LAK on r²SCAN geometries gives a Ga atom (bonded to 4 O; 3.54 Å from the defect) at an O vacancy (charge +2; the missing O was bonded to 2 In and 1 Ga; nearest metals Ga at 2.5 Å, In at 2.5 Å, In at 2.6 Å, Ga at 2.7 Å and In at 3.4 Å) in amorphous In-Ga oxide (In:Ga = 1:1) (remark: such values missed their lab check; a learned potential made the glass) a ⁷¹Ga NMR quadrupolar coupling parameter C_Q of 20.4 MHz.

LAK on r²SCAN geometries gives a Ga atom (bonded to 4 O; 3.99 Å from the defect) at an O vacancy (charge +2; the missing O was bonded to 1 Ga and 3 Zn; nearest metals Ga at 2.1 Å, Zn at 2.4 Å, Zn at 2.4 Å, Zn at 2.6 Å and Zn at 2.9 Å) in amorphous phase of In-Ga-Zn-O with 1:3:6 cation stoichiometry (remark: such values missed their lab check; a learned potential made the glass; includes a lasting rearrangement of the glass) a ⁷¹Ga NMR quadrupolar coupling parameter C_Q of 22.1 MHz.